DFT results

With r²SCAN+rVV10, we obtain for monoclinic thallium yttrium silver telluride (Tl2YAgTe3) in P21/m a ρ of 7.41 g/cm3, a ΔE vs. competing phases of 15 meV/atom and a cohesive energy of 3.62 eV per atom.
With r2SCAN meta-GGA, we obtain for tetragonal barium magnesium germanide (Ba2Mg10Ge7) in I4/mmm a total magnetic moment per atom of 0.00 μB per atom.
Calculations on KBeAsO4 in P63 with r2SCAN meta-GGA yield an enthalpy of formation of -2.09 eV per atom.
Calculations on Ag2MnCl6 in P-31m with r²SCAN+U yield a total magnetic moment per atom of 0.33 μB per atom.
Calculations on orthorhombic intermetallic Cs3RbPb4 in Pmn21 with an optimally tuned hybrid (PBE-based) yield a tuned SR EXX fraction of 24.9 % and a Wannier spread Ω of the orbital used for tuning of 8.83 Å².
With r2SCAN meta-GGA, we obtain for monoclinic barium strontium niobium oxide (Ba2SrNb2O8) in P21 an enthalpy of formation of -3.15 eV per atom.
Calculations on monoclinic PbSrP2S6 in P21 with HSE06 hybrid DFT yield a calculated band gap of 3.53 eV.
Calculations on orthorhombic lithium lead bromide (LiPbBr3) in Cmcm with HSE06 hybrid DFT yield a calculated direct gap Eg^dir of 4.24 eV.